{"compound": "diamond cubic silicon", "system": "aluminum–oxygen complex (Al_{Si}–O_{i}), charge 0, spin 1/2, about Cs symmetry, nucleus: Si with 4 Si at 2.35 to 2.36 Å, 3.64 Å from the atom with the most spin", "method": "DD-PBE0 on HSE06 geometries", "remark": "this charge is never the stable one; probably depends on the cell's size; sensitive to the k-mesh; the isotropic part lacks core polarization", "²⁹Si a_iso [MHz]": -15.0, "anisotropic HF interaction constant b for ²⁹Si (defined by A∥ = a + 2b) [MHz]": -6.11}
{"compound": "3C-silicon carbide", "system": "oxygen at the carbon position (O_{C}), 3C polytype, charge +1, spin 1/2, about Td symmetry, nucleus: Si with 4 C at 1.88 to 1.92 Å, 2.99 Å from the atom with the most spin, mean of 12 alike", "method": "r2SCAN on HSE06 geometries", "remark": "the cell is far too small for this state; the isotropic part lacks core polarization", "²⁹Si a_iso [MHz]": -1.96, "anisotropic HF interaction constant b for ²⁹Si (defined by A∥ = a + 2b) [MHz]": -0.40}
{"compound": "low quartz (silica)", "system": "magnesium–vacancy complex (Mg_{Si}–Va_{O}), charge -1, spin 1/2, about C1 symmetry, nucleus: Si with 3 O at 1.61 to 1.62 Å, with the most spin", "method": "DD-PBE0 on HSE06 geometries", "remark": "the isotropic part lacks core polarization", "²⁹Si a_iso [MHz]": -1010, "anisotropic HF interaction constant b for ²⁹Si (defined by A∥ = a + 2b) [MHz]": -55.9}
{"compound": "β-silicon nitride", "system": "germanium–vacancy complex (Ge_{Si}–Va_{N}), charge 0, spin 1/2, on the N site with 3 Si at a mean 1.73 Å, about Cs symmetry, nucleus: Si with 3 N at 1.72 to 1.74 Å, with the most spin", "method": "DD-PBE0 on HSE06 geometries", "remark": "the isotropic part lacks core polarization", "²⁹Si a_iso [MHz]": -545, "anisotropic HF interaction constant b for ²⁹Si (defined by A∥ = a + 2b) [MHz]": -36.0}